Calculated properties

Within HSE06, GaSc3InN5 in Imm2 is found to have an average volume per atom of 11.2 A^3/atom.

Within HSE06, Cs2AgScBr6 in Fm-3m is found to have an average volume per atom of 34.1 A^3/atom.